Computed values

gallium arsenide GaAs, argon interstitial migration, charge state 0 / RPA+ on r2SCAN's orbitals / migration energy for three-dimensional diffusion: 1.03 eV
orthorhombic Si₂N₂O in Cmc2₁, #36, cobalt interstitial migration, orthorhombic, charge state +1, unpaired electrons: 2 / r2SCAN meta-GGA / migration barrier along [0 0 1]: 0.29 eV / (1 0 0) in-plane migration barrier (upper bound): 2.96 eV
HfSiO₄, silver interstitial migration, zircon-type, charge state +1 / HSE06 hybrid DFT (remark: this method missed its lab check) / migration barrier along [0 0 1]: 0.03 eV
hafnium oxide HfO₂, iron interstitial migration, monoclinic, charge state +3, unpaired electrons: 3 / r2SCAN meta-GGA (remark: If the spin changes on the way, to 5 unpaired electrons, the barrier in r2SCAN could be as low as 3.09 eV; If the spin changes on the way, to 5 unpaired electrons, the barrier in HSE06 could be as low as 2.86 eV; this method missed its lab check) / migration energy for three-dimensional diffusion: 3.42 eV
tin oxide SnO₂, vacancy-mediated hafnium diffusion on the tin sublattice, rutile, charge state -4 / HSE06 hybrid DFT (remark: r2SCAN's barrier changed by -0.36 eV from the smaller supercell to the larger, so it may not be converged in the cell's size; r2SCAN's value in the smaller cell, where this and the later corrections are taken, differs from the larger cell's by 0.36 eV; this method missed its lab check) / migration barrier along [0 0 1]: 3.48 eV
hexagonal SiC in P6₃mc, #186, vacancy-mediated boron diffusion on the carbon sublattice, 4H, charge state +1 / r2SCAN meta-GGA / migration barrier in the (0 0 1) plane: 5.35 eV / highest solute-jump saddle-point energy Esp: 4.16 eV / upper bound on the 3D migration barrier: 5.97 eV
fluorite CaF₂, Va_Ca migration, ion charge: 2, path: the easiest / r2SCAN on a learned potential's paths / activation barrier for hopping: 2.11 eV
yttrium oxide Y₂O₃, Va_Y migration, bixbyite, charge state -3 / HSE06 hybrid DFT (remark: not checked against measurements) / activation energy for one nearest-neighbor hop (3.52 Å): 2.97 eV
BN in F-43m, Fe migration by the interstitial mechanism, zinc-blende, charge +2 / HSE06 hybrid DFT (remark: At the highest saddle the closed shell isn't the lowest electronic state) / migration barrier in all three dimensions: 3.70 eV
indium phosphide InP, cobalt interstitial migration, charge state +1, unpaired electrons: 2 / HSE06 hybrid DFT (remark: The search reached its limit of time before it had tried every likely hop, so a lower path is likelier than usual) / migration barrier in all three dimensions: 0.50 eV
aluminum nitride AlN, germanium interstitial migration, charge state +4 / HSE06 hybrid DFT (remark: In r2SCAN a form with the displaced host atom further from the guest, or the host further rearranged, lies up to 0.5 eV below the lowest compact form) / migration barrier in the (0 0 1) plane: 2.49 eV
HfZrO4 in Pc, Ga migration by the interstitial mechanism, ordered ferroelectric, charge +1 / r2SCAN meta-GGA / migration barrier along [1 0 0]: 1.60 eV / (0 1 0) in-plane migration barrier (upper bound): 1.87 eV / upper bound on the 3D migration barrier: 2.01 eV